Computed values

RuNi₃Cu₂Al₄ intermetallic in P3m1, #156 by PET-OMat-S (machine-learned potential) => E_f -0.30 eV/atom
HfNi2Si2 in I4/mmm, +1% biaxial strain in the (001) plane by DFT-PBEsol => strain component in the direction normal to (001) -1.064 %
NbTaRuCo₅ intermetallic in Pmm2, #25 by DFT-PBEsol => volumetric mass density 11.56 g cm⁻³, mean nearest-neighbor separation 2.544 Å, lattice parameter along the a axis 3.634 Å, length of lattice vector b 3.635 Å, c-axis lattice parameter 7.283 Å, average distance from the Nb site to its 12 nearest neighbors 2.571 Å
gallium tantalum oxide GaTaO₄ in P1, #1 by HSE06@PBE => calculated min. direct gap 5.888 eV